Calculations on C$_{10}$H$_{14}$FeN$_4$O$_{12}$ (space group P$\bar{1}$, no. 2) (at p = 8 GPa) with r2SCAN+rVV10 (remark: doubtful: two programs disagree under rVV10) yield a calculated energy band gap of 0.2 eV.
Calculations on GaZnNO (space group Pca2$_1$, no. 29) with HSE06 hybrid DFT yield a calculated energy band gap of 2.7 eV.
With HISS, we obtain for Al$_3$Fe$_4$Mn (space group P4/mmm, no. 123) (uniaxial strain ∥ [001]: +2%) (remark: doubtful: it relaxed to a cell whose proportions differ from the given one's by over 8%) a calculated energy band gap of 0.0 eV.
Calculations on Ba2C2I (space group C2/c) with optB86b-vdW yield a calculated energy band gap of 0.0 eV.
Calculations on Al$_8$Pt$_3$NiRu$_4$ (space group I4/mmm, no. 139) with HSE06 hybrid DFT yield a calculated energy band gap of 0.0 eV.
Calculations on Sc2GeO5 (space group C2/c) (+1% uniaxial strain along [010]) with HSE06 hybrid DFT yield a calculated energy band gap of 6.1 eV.
With HSE06 hybrid DFT, we obtain for Si7GeSn6 (space group Imm2) a calculated energy band gap of 0.4 eV.
With HSE06 hybrid DFT, we obtain for Hf3VMoC5 (space group Cm) (on the lattice of Ti3VMoC5) a calculated energy band gap of 0.0 eV.
With TPSSh, we obtain for SnAg$_2$MgSe$_4$ (space group I$\bar{4}$2m, no. 121) ((110) biaxial strain, ε = -0.75%) a calculated energy band gap of 0.9 eV.
With LAK, we obtain for Zn$_2$Co$_2$La (space group I4/mmm, no. 139) a calculated energy band gap of 0.0 eV.
Calculations on InNi$_2$MnN (space group P4/mmm, no. 123) with r2SCAN meta-GGA yield a calculated energy band gap of 0.0 eV.
Calculations on Sb4As2TeS3 (space group Cm) (+0.8% uniaxial strain along [010]) with TM yield a calculated energy band gap of 0.2 eV.
Calculations on GaCuZr (space group P6$_3$/mmc, no. 194) with HSE06 hybrid DFT yield a calculated energy band gap of 0.0 eV.
With HSE06 hybrid DFT, we obtain for SnAt$_2$ (space group P6$_3$mc, no. 186) a calculated energy band gap of 1.6 eV.
Calculations on vacancy-ordered double perovskite Rb$_2$SeBr$_6$ (uniaxial strain ∥ [111]: +2.4%) with HSE06 hybrid DFT yield a calculated energy band gap of 2.7 eV.
With DFT (PBEsol), we obtain for Cd4Hg2SeSTe4 (space group C222) (-0.5% biaxial strain in the (001) plane) a calculated energy band gap of 0.0 eV.
Calculations on Ag$_2$ScNaCl$_6$ (space group R3, no. 146) (at p = 1.5 GPa) with r2SCAN meta-GGA yield a calculated energy band gap of 3.1 eV.
Calculations on Si3P4 (space group P-43m) (on the lattice of Si3As4) with HSE06+D3(BJ) yield a calculated energy band gap of 1.4 eV.
With N12-SX, we obtain for BiSr$_2$SbO$_6$ (space group R$\bar{3}$, no. 148) (at p = 8 GPa) a calculated energy band gap of 3.7 eV.
Measurements on WTe2 (1T', 6-layer polytype) find a band gap of 0.06 eV (quantum spin Hall monolayer on bilayer graphene/6H-SiC, scanning tunneling spectroscopy). With HSE06 hybrid DFT, we obtain for WTe$_2$ (space group P$\bar{6}$m2, no. 187) a calculated energy band gap of 1.3 eV.
Calculations on Ge2SeTe (space group Pmn21) (+2.4% biaxial strain in the (010) plane) with vdW-DF3-opt1 yield a calculated energy band gap of 0.7 eV.
Calculations on CO$_2$ (space group P4$_2$/mnm, no. 136) (at p = 4 GPa) with DFT-LDA yield a calculated energy band gap of 6.0 eV.
With optB88-vdW, we obtain for Hf4TiSSe9 (space group Cm) a calculated energy band gap of 0.2 eV.
Calculations on L12 SnPd$_3$ ((111) biaxial strain, ε = -3%) with HSE06 hybrid DFT yield a calculated energy band gap of 0.0 eV.